- InGaZnO4 with an amorphous structure, O atom (bonded to 2 In and 1 Ga; 3.60 Å from the defect) at interstitial H (charge -1; as a hydroxyl; nearest metals Ga at 2.4 Å, Ga at 2.5 Å, Ga at 2.7 Å, In at 2.8 Å and Ga at 2.9 Å): r²SCAN (remark: such values missed their lab check; a learned potential made the glass; it may ionize in a larger cell; metals trap two of the electrons, and in HSE06 such forms are almost never as stable as charge +1; the sign means little, as η is near 1) ¹⁷O C_Q 4.39 MHz, asymmetry η_Q of the quadrupole coupling tensor 0.98
- amorphous In-Ga-Zn oxide (In:Ga:Zn = 2:2:1), O atom (bonded to 1 In and 2 Ga; to 2 In and 2 Ga without the defect; 2.91 Å from the defect) at interstitial H (charge +1; as a hydroxyl; nearest metals Ga at 2.5 Å, Ga at 2.5 Å, In at 2.6 Å, Ga at 2.7 Å and In at 3.1 Å): LAK on r²SCAN geometries (remark: such values missed their lab check; a learned potential made the glass) ¹⁷O C_Q 4.72 MHz
- a-InZnO (In:Zn = 1:3), O atom (bonded to 4 Zn; 3.02 Å from the defect) at an O vacancy holding one H (charge -1; as H on metal; the missing O was bonded to 1 In and 3 Zn; nearest metals In at 1.4 Å, Zn at 1.8 Å, Zn at 2.1 Å, Zn at 2.7 Å and Zn at 3.3 Å): HSE06 on r²SCAN geometries (remark: such values missed their lab check; a learned potential made the glass; it may ionize in a larger cell; metals trap two of the electrons, and in HSE06 such forms are almost never as stable as charge +1) ¹⁷O C_Q -2.39 MHz
- Ga2O3 with an amorphous structure, O atom (bonded to 3 Ga; 2.65 Å from the defect) (the 3rd highest in coupling of 3 such) at an O vacancy holding two H (charge +2; as one H on metal and a hydroxyl; the missing O was bonded to 3 Ga; nearest metals Ga at 1.8 Å, Ga at 1.9 Å, Ga at 2.4 Å, Ga at 3.1 Å and Ga at 3.5 Å): r²SCAN (remark: such values missed their lab check; a learned potential made the glass) ¹⁷O C_Q 3.68 MHz, asymmetry η_Q of the quadrupole coupling tensor 0.49